Calculated properties

We ran RPBE//rev-vdW-DF2 on the reaction CH3CH2CH* → CH3CH2C* + H* on Rh(100) and found that its activation barrier from the adsorbed reactant is 0.12 eV.

We ran RPBE//rev-vdW-DF2 on loss of one N(CH3)2 ligand from adsorbed Al(N(CH3)2)3 to give adsorbed Al(N(CH3)2)2 and adsorbed N(CH3)2 on Al/Ni-terminated NiAl(110) carrying 3.0 CH2CHCH2 per nm² (simulation cell of 1.64 nm² in the surface plane) (remark: the layer rearranges into a higher form than its reference, and a lower one may exist; the reactant is unbound in this method, so this means little) and found that its activation barrier from the adsorbed reactant is 0.95 eV.